DFT results

- Zr4Co7Ge6 [Im-3m], Ag substituting for Zr, 1 in 8: AM05 (remark: doubtful: it includes the strain energy of another functional's geometry) substitution energy 2.95 eV
- AuI4O12Rb [C2], substitutional molybdenum impurity at the iodine site (site 1 of 2), site fraction 1/8: DFT-HSE06 (remark: doubtful: it includes the strain energy of another functional's geometry) substitution energy -5.67 eV
- GaLaRh [P4/nmm], substitutional germanium impurity at the gallium site, site fraction 1/8: DFT-r2SCAN substitution energy -0.33 eV
- Pb8S5Se5Sn2 [P-1], substitutional gallium impurity at the tin site, site fraction 1/4: GAM (remark: doubtful: it includes the strain energy of another functional's geometry) substitution energy 0.55 eV
- cubic perovskite BaO3Zr, substitutional iridium impurity at the zirconium site, site fraction 1/8: r²SCAN+rVV10 substitution energy 9.06 eV
- Ga4MgO8Zn [C2/m], substitutional cadmium impurity at the gallium site (4-fold site), site fraction 1/8: DFT-PBEsol substitution energy 3.71 eV
- β-ZrSi [Cmcm], Pt substituting for Si, 1 in 12: SevenNet-0 (machine-learned potential) substitution energy -0.23 eV
- Ga8P7As [Fmm2], Sb substituting for P (site 3 of 3), 1 in 14: DFT-PBEsol substitution energy 1.02 eV
- θ-TaN [P-6m2], Cd substituting for Ta, 1 in 18: SevenNet-l3i5 (machine-learned potential) substitution energy 3.83 eV
- BaGe2LaRu2 [P4mm], substitutional platinum impurity at the ruthenium site, site fraction 1/8: SOGGA (remark: doubtful: it includes the strain energy of another functional's geometry) substitution energy -0.84 eV
- Fe3C-type Pt3Si, substitutional arsenic impurity at the silicon site, site fraction 1/8: DFT-r2SCAN substitution energy 1.92 eV
- Ni3Ta2 [P4/nmm], substitutional vanadium impurity at the tantalum site (10-fold site), site fraction 1/16: MACE-MPA-0 (machine-learned potential) substitution energy 0.61 eV
- Ge3Se5Sn3Te [P3m1], substitutional lead impurity at the tin site (site 2 of 3), site fraction 1/9: SevenNet-0 (machine-learned potential) substitution energy -0.13 eV
- Ba2ZnO3 [C2/c], Sc substituting for Ba (site 2 of 2), 1 in 8: rVV10 (remark: doubtful: it includes the strain energy of another functional's geometry) substitution energy 0.51 eV
- GeSi9Sn2 [Pmm2], substitutional phosphorus impurity at the silicon site (site 4 of 9), site fraction 1/36: LAK (remark: doubtful: it includes the strain energy of another functional's geometry) substitution energy 0.47 eV
- Al3Mn [I4/mmm], substitutional lead impurity at the aluminum site (site 1 of 2), site fraction 1/27: DFT-PBEsol substitution energy 2.62 eV
- Ba2P [Cmce], Se substituting for P, 1 in 8: PET-OMat-S (machine-learned potential) substitution energy -1.35 eV
- GaMg3 [Pmmn], substitutional mercury impurity at the gallium site, site fraction 1/8: PET-MAD-S 1.6 (machine-learned potential) substitution energy -0.29 eV
- LaNiO6At [P312], Zr substituting for La, 1 in 6: DFT-r2SCAN substitution energy -0.23 eV
- AlGa4InSb6 [Pm], substitutional germanium impurity at the aluminum site, site fraction 1/4: DFT-PBEsol (remark: doubtful) substitution energy 0.74 eV
- AgLa4Pt3 [Pmm2], substitutional zinc impurity at the silver site, site fraction 1/4: r²SCAN+D3(BJ)-ATM (remark: doubtful: it includes the strain energy of another functional's geometry) substitution energy -0.10 eV
- WZn6 [Fm-3m], Cr substituting for W, 1 in 4: PET-OMat-S (machine-learned potential) substitution energy -0.06 eV
- ordered InP0.5As0.5 [P4/mmm], substitutional germanium impurity at the arsenic site, site fraction 1/8: DFT (LDA) (remark: doubtful: it includes the strain energy of another functional's geometry) substitution energy 0.63 eV
- Cu2Ga3La [P6/mmm], substitutional mercury impurity at the gallium site, site fraction 1/18: PET-MAD-S 1.6 (machine-learned potential) substitution energy 0.65 eV
- AgCd2GaSe4 [Pm], substitutional silicon impurity at the gallium site, site fraction 1/4: DFT-r2SCAN substitution energy 1.59 eV
- Sb3Se4 [R-3m], substitutional phosphorus impurity at the selenium site (3-fold site), site fraction 1/16: DFT (LDA) (remark: doubtful: it includes the strain energy of another functional's geometry) substitution energy 0.41 eV
- ordered GaTe0.25S0.75 [P3m1], substitutional arsenic impurity at the tellurium site, site fraction 1/4: MACE-MPA-0+D3(BJ) (machine-learned potential) substitution energy 0.61 eV
- Ir3La2MnSi4 [C222], substitutional arsenic impurity at the silicon site (site 3 of 3), site fraction 1/12: MACE-MPA-0 (machine-learned potential) substitution energy -0.04 eV
- MgAu5Al [P4/mmm], In substituting for Au (12-fold site), 1 in 20: DFT-r2SCAN substitution energy 0.20 eV
- Ba2Ga6PdPt [R-3m], substitutional aluminum impurity at the gallium site, site fraction 1/18: DFT-HSE06 substitution energy -0.08 eV
- wolframite-type InO4V [P2/c], substitutional rhodium impurity at the indium site, site fraction 1/4: DFT-r2SCAN (remark: doubtful) substitution energy 2.68 eV
- MgSSe5Zn5 [Cm], substitutional antimony impurity at the zinc site (site 1 of 5), site fraction 1/15: r²SCAN+D3(BJ) (remark: doubtful: it includes the strain energy of another functional's geometry) substitution energy 3.23 eV